According to r2SCAN meta-GGA, L21 Pd2TiIn has an epitaxial strain on ZnO(0001) at the optimal symmetry-conserving lattice match of 17.5 %, a MCIA on ZnO(0001) (mismatch ≤ 2%) of 145 Å², an in-plane strain for the best simple symmetry-conserving match to (0001)-oriented ZnO of 23.8 % and a strain ε at the optimal simple lattice match with ZnO(0001) of 21.7 %.